Simulation summary

HISS predicts that a pair made of an In monovacancy and substitutional Mo on the In site in bixbyite In2O3 (6-fold O-coordinated In site (mean distance 2.19 Å) and 6-fold O-coordinated In site (mean distance 2.19 Å), total magnetic moment 0 μB for q = +2 and 1 μB for q = +1, metastable configuration for q = +1) (remark: one charge is never the lowest (negative U); this method missed its lab check) has a transition level above valence band (+2/+1) of 2.22 eV and a transition level below conduction band (+2/+1) of 1.32 eV.